[DFT (r2SCAN)] fluorite CoSi₂ Σ11 (113)[11̄0] symmetric tilt boundary with B replacing Si, with 1.07 solute atoms per square nanometre (remark: not checked against measurements): most-stable-site segregation energy, bulk CoSi₂ same-site reference, negative when bound = -1.25 eV